Simulation summary

- diamond cubic silicon, Zr in an interstitial position, lowest formation energy configuration for each q: HSE (remark: the spin is unsure) defect level E(+2/+1) − Ev, hydrostatic strain with ΔV/V₀ = -1.5% 0.247 eV, defect level E(+2/+1) − Ev, hydrostatic strain with ΔV/V₀ = +1.5% 0.287 eV, Ev-referenced +2/+1 charge-state transition energy at -2% biaxial strain in the (001) plane, most favourable orientation 0.161 eV, Ev-referenced +2/+1 charge-state transition energy at +2% biaxial strain in the (001) plane, most favourable orientation 0.151 eV, thermodynamic transition level (+2/+1) relative to the valence band maximum, uniaxial stress along [110] giving -1% strain, energetically preferred orientation 0.191 eV, thermodynamic transition level (+2/+1) relative to the valence band maximum, uniaxial stress along [110] giving +1% strain, energetically preferred orientation 0.242 eV